Computed values

ωB97M-V/C-PCM//B3LYP-D4 predicts that the aqueous cleavage of the Si-O bond of Si(CH3)2(CH2OC(O)(C(CH3)(=CH2)))-OCH3 by OH⁻ (3 further explicit waters, etchant at 1 mol/L, associative path) (remark: this method missed its lab check) has a ΔG‡(25 °C, largest rise from reactants or any earlier minimum) of 54.5 kJ/mol and a log10 of the per-bond transition state theory rate in s⁻¹ at 25 °C in 1 M etchant of 3.2.
LC-ωPBE-D3(BJ)/SMD//B3LYP-D4 predicts that the aqueous cleavage of the Hf-O bond of Hf(OH)3-OAl(OH)2(H2O) (a cluster model of doped or mixed HfO2) by acid hydrolysis with H3O⁺ (3 further explicit waters, etchant at 1 mol/L, hydrolysis) (remark: this method missed its lab check; the metal has fewer neighbors than in many solids, so may react far more easily than its film; the metal may hold too few waters; ωB97M-V's barriers on metals are below measured ones; forms with a further bridge, which can be much lower, were left out) has a ΔG‡(25 °C, largest rise from reactants or any earlier minimum) of 48.3 kJ/mol and a log10 of the per-bond transition state theory rate in s⁻¹ at 25 °C in 1 M etchant of 4.3.
DLPNO-CCSD(T)/CBS//B3LYP-D4 plus ωB97M-V/SMD solvation predicts that the Al-N bond-breaking step in wet etching by aqueous HF₂⁻ (with AlN in alkali modeled as the [Al(OH)₃-NH₂]⁻ cluster) (3 further explicit waters, etchant at 1 mol/L, a path on which the metal first binds the new group) (remark: this method missed its lab check; continuum solvation is poor at so high a charge; the metal has fewer neighbors than in many solids, so may react far more easily than its film; the metal may hold too few waters; ωB97M-V's barriers on metals are below measured ones) has a ΔG‡(25 °C, largest rise from reactants or any earlier minimum) of 14.7 kJ/mol and a log10 of the per-bond transition state theory rate in s⁻¹ at 25 °C in 1 M etchant of 10.2.
r2SCAN-D4/SMD//B3LYP-D4 predicts that the wet-etch step in which aqueous F⁻ breaks the Si-Ge bond of the SiGe cluster model SiH(GeH₃)F-GeH₃ (3 further explicit waters, etchant at 1 mol/L, associative path) (remark: this method missed its lab check; ωB97M-V's barriers for Ge and SiGe are far above those from measured etch rates) has a ΔG‡(25 °C, largest rise from reactants or any earlier minimum) of 43.5 kJ/mol and a log10 of the per-bond transition state theory rate in s⁻¹ at 25 °C in 1 M etchant of 5.2.
r2SCAN-D4/SMD//B3LYP-D4 gives Ge–O bond rupture in Ge(OH)₃-OH on reaction with HCl in aqueous medium (3 further explicit waters, etchant at 1 mol/L, its parts already together, associative path) (remark: this method missed its lab check) a ΔG‡(25 °C, largest rise from reactants or any earlier minimum) of 24.7 kJ/mol and a common logarithm of the transition-state theory (TST) rate per bond per second with 1 molar pre-associated etchant at 25 °C of 8.5.
ωB97M-V/SMD//B3LYP-D4 predicts that the cleavage by aqueous H₂SO₄ of the Ti–N bond in a Ti(OH)₃-NHTi(OH)₃ cluster modeling the oxidized surface of titanium nitride (3 further explicit waters, etchant at 1 mol/L, its parts already together, a path on which the metal first binds the new group) (remark: this method missed its lab check; rough, as its top isn't a saddle; the metal has fewer neighbors than in many solids, so may react far more easily than its film; the metal may hold too few waters; ωB97M-V's barriers on metals are below measured ones; forms with a further bridge, which can be much lower, were left out) has a ΔG‡(25 °C, largest rise from reactants or any earlier minimum) of 40.8 kJ/mol and a common logarithm of the transition-state theory (TST) rate per bond per second with 1 molar pre-associated etchant at 25 °C of 5.6.
r2SCAN-D4/SMD//B3LYP-D4 predicts that the aqueous cleavage of the Si-O bond of Si(OH)F2-OSiH3 (a cluster model of SiO2) by water (helped by NH4⁺) (3 further explicit waters, etchant at 1 mol/L, an alternative to the lowest path found, associative path) (remark: this method missed its lab check) has a ΔG‡(25 °C, largest rise from reactants or any earlier minimum) of 46.7 kJ/mol.
ωB97M-V/C-PCM//B3LYP-D4 predicts that the aqueous cleavage of the Si-O bond of Si(OH)-O at a corner of the prism Si6O9, on the edge between its two triangles, whose other corners bear H (a cluster model of SiO2) by water (helped by H3PO4) (3 further explicit waters, etchant at 1 mol/L, associative path) (remark: this method missed its lab check) has a ΔG‡(25 °C, largest rise from reactants or any earlier minimum) of 108.6 kJ/mol and a log10 of the per-bond transition state theory rate in s⁻¹ at 25 °C in 1 M etchant of -6.2.
LC-ωPBE-D3(BJ)/SMD//B3LYP-D4 gives the aqueous cleavage of the Si-O bond of Si(OSiH3)2(OH)-OSiH3 (a cluster model of SiO2) by water (helped by NH4⁺) (3 further explicit waters, etchant at 1 mol/L, associative path) (remark: this method missed its lab check) a ΔG‡(25 °C, largest rise from reactants or any earlier minimum) of 87.9 kJ/mol and a log10 of the per-bond transition state theory rate in s⁻¹ at 25 °C in 1 M etchant of -2.6.
LC-ωPBE-D3(BJ)/SMD//B3LYP-D4 gives the aqueous cleavage of the Si-N bond of SiF2-NH in the ring SiF2NH(SiH2NH)2 (a cluster model of silicon nitride) by water (3 further explicit waters, in pure water, an alternative to the lowest path found, associative path) (remark: this method missed its lab check; ωB97M-V's Si-N barriers are far below those from measured etch rates) a ΔG‡(25 °C, largest rise from reactants or any earlier minimum) of 54.5 kJ/mol.
PBE0-D3(BJ)/SMD//B3LYP-D4 gives the aqueous cleavage of the Si-F bond of Si(OSiH3)3-F (a cluster model of fluorinated SiO2) by NH3 (3 further explicit waters, etchant at 1 mol/L, associative path) (remark: this method missed its lab check) a ΔG‡(25 °C, largest rise from reactants or any earlier minimum) of 91.6 kJ/mol and a log10 of the per-bond transition state theory rate in s⁻¹ at 25 °C in 1 M etchant of -3.3.
ωB97M-V/SMD//B3LYP-D4 predicts that the wet-etch step in which aqueous F⁻ breaks the Si-N bond of the SiCN cluster model Si(NH₂)₃-NHSi(CH₃)₃ (3 further explicit waters, etchant at 1 mol/L, associative path) (remark: this method missed its lab check; ωB97M-V's Si-N barriers are far below those from measured etch rates) has a ΔG‡(25 °C, largest rise from reactants or any earlier minimum) of 80.6 kJ/mol, a log10 of the per-bond transition state theory rate in s⁻¹ at 25 °C in 1 M etchant of -1.3 and a log_10 of the second-order transition-state theory rate constant per bond in M⁻¹ s⁻¹ (25 °C, dilute limit) of -1.3.
ωB97M-V/C-PCM//B3LYP-D4 gives the hydrolytic cleavage of the Si–O bond in aqueous Si(OCH₂CH₃)₃-OCH₂CH₃ (3 further explicit waters, in pure water, associative path) (remark: this method missed its lab check) a ΔG‡(25 °C, largest rise from reactants or any earlier minimum) of 114.5 kJ/mol and a log10 of the per-bond transition state theory rate in s⁻¹ at 25 °C in pure H2O of -7.3.
ωB97M-V/C-PCM//B3LYP-D4 predicts that HF₂⁻ attack on a NbO(OH)₂-ONbO(OH)₂ cluster representing Nb₂O₅ with Nb–O bond rupture in aqueous medium (3 further explicit waters, etchant at 1 mol/L, a path on which the metal first binds the new group) (remark: this method missed its lab check; the metal has fewer neighbors than in many solids, so may react far more easily than its film; the metal may hold too few waters; ωB97M-V's barriers on metals are below measured ones; forms with a further bridge, which can be much lower, were left out) has a ΔG‡(25 °C, largest rise from reactants or any earlier minimum) of 66.6 kJ/mol and a log10 of the per-bond transition state theory rate in s⁻¹ at 25 °C in 1 M etchant of 1.1.
ωB97M-V/C-PCM//B3LYP-D4 predicts that the aqueous oxidation of the Si-Si bond of SiH2(OH)-Si(GeH3)3 (a cluster model of SiGe) by H2O2 (3 further explicit waters, etchant at 1 mol/L, multistep oxidation) (remark: this method missed its lab check) has a ΔG‡(25 °C, largest rise from reactants or any earlier minimum) of 93.4 kJ/mol and a log10 of the per-bond transition state theory rate in s⁻¹ at 25 °C in 1 M etchant of -3.6.
PBE0-D3(BJ)/SMD//B3LYP-D4 predicts that aqueous-phase Ge–Si bond scission in the SiGe cluster model GeH₂(SiH₃)-SiH₃ by HF in the presence of HCl (3 further explicit waters, etchant at 1 mol/L, its parts already together, direct path with no adduct) (remark: this method missed its lab check; ωB97M-V's barriers for Ge and SiGe are far above those from measured etch rates) has a ΔG‡(25 °C, largest rise from reactants or any earlier minimum) of 170.7 kJ/mol and a common logarithm of the transition-state theory (TST) rate per bond per second with 1 molar pre-associated etchant at 25 °C of -17.1.
r2SCAN-D4/SMD//B3LYP-D4 predicts that aq. HO₂⁻ oxidation of Si(OH)₃-SiH₃ (Si-Si bond, Si cluster model) (3 further explicit waters, etchant at 1 mol/L, multistep oxidation) (remark: this method missed its lab check) has a ΔG‡(25 °C, largest rise from reactants or any earlier minimum) of 28.2 kJ/mol and a log10 of the per-bond transition state theory rate in s⁻¹ at 25 °C in 1 M etchant of 7.9.
ωB97M-V/C-PCM//B3LYP-D4 gives the aqueous oxidation of the Si-H bond of Si(GeH3)(SiH3)(OH)-H (a cluster model of SiGe) by H2O2 (3 further explicit waters, etchant at 1 mol/L, multistep oxidation) (remark: this method missed its lab check) a ΔG‡(25 °C, largest rise from reactants or any earlier minimum) of 130.4 kJ/mol and a log10 of the per-bond transition state theory rate in s⁻¹ at 25 °C in 1 M etchant of -10.0.
PBE0-D3(BJ)/SMD//B3LYP-D4 predicts that the Si-N bond-breaking reaction in wet etching of silicon nitride by aqueous HF plus H₃O⁺ (cluster model Si(NH₂)₃-NHSiH₃) (3 further explicit waters, etchant at 1 mol/L, its parts already together, an alternative to the lowest path found, associative path) (remark: this method missed its lab check; ωB97M-V's Si-N barriers are far below those from measured etch rates) has a ΔG‡(25 °C, largest rise from reactants or any earlier minimum) of 63.3 kJ/mol.
r2SCAN-D4/SMD//B3LYP-D4 gives silicon–carbon bond cleavage by HF under aqueous conditions for SiC or SiCO modeled as the cluster Si(OH)₃-CH₂CH₂SiH₃ (3 further explicit waters, etchant at 1 mol/L, a second alternative to the lowest path found, dissociative path) (remark: this method missed its lab check) a ΔG‡(25 °C, largest rise from reactants or any earlier minimum) of 160.8 kJ/mol.
PBE0-D3(BJ)/SMD//B3LYP-D4 gives the Si–N bond-breaking reaction between HF and Si(OH)₃-NHSiH₃ (silicon nitride in the cluster approximation) under aqueous conditions (3 further explicit waters, etchant at 1 mol/L, associative path) (remark: this method missed its lab check; ωB97M-V's Si-N barriers are far below those from measured etch rates) a ΔG‡(25 °C, largest rise from reactants or any earlier minimum) of 49.4 kJ/mol and a log10 of the per-bond transition state theory rate in s⁻¹ at 25 °C in 1 M etchant of 4.1.
LC-ωPBE-D3(BJ)/SMD//B3LYP-D4 gives the H₃O⁺-assisted cleavage of the Si-N bond in SiH₃-NHSiH₃ (a model cluster for hydrogen-rich silicon nitride or polysilazane) by aqueous HF (3 further explicit waters, etchant at 1 mol/L, its parts already together, an alternative to the lowest path found, associative path) (remark: this method missed its lab check; rough, as a constrained structure stands in for a saddle; ωB97M-V's Si-N barriers are far below those from measured etch rates) a ΔG‡(25 °C, largest rise from reactants or any earlier minimum) of 27.7 kJ/mol.
PBE0-D3(BJ)/SMD//B3LYP-D4 predicts that H₃O⁺-assisted hydrolysis of MoO₂(OH)–OMoO₂OH (a cluster mimicking MoO₃) at the Mo–O bond in water (3 further explicit waters, etchant at 1 mol/L, hydrolysis) (remark: this method missed its lab check; rough, as its top isn't a saddle; probably too high, as the hydronium must stay beside the bond; the metal has fewer neighbors than in many solids, so may react far more easily than its film; the metal may hold too few waters; ωB97M-V's barriers on metals are below measured ones; forms with a further bridge, which can be much lower, were left out) has a ΔG‡(25 °C, largest rise from reactants or any earlier minimum) of 48.6 kJ/mol and a log10 of the per-bond transition state theory rate in s⁻¹ at 25 °C in 1 M etchant of 4.3.
LC-ωPBE-D3(BJ)/SMD//B3LYP-D4 predicts that Ge–Ge bond scission by OH⁻ in water for the germanium model cluster Ge(GeH₃)₃–GeH₃ (3 further explicit waters, etchant at 1 mol/L, direct path with no adduct) (remark: this method missed its lab check; ωB97M-V's barriers for Ge and SiGe are far above those from measured etch rates) has a ΔG‡(25 °C, largest rise from reactants or any earlier minimum) of 132.0 kJ/mol and a log10 of the per-bond transition state theory rate in s⁻¹ at 25 °C in 1 M etchant of -10.3.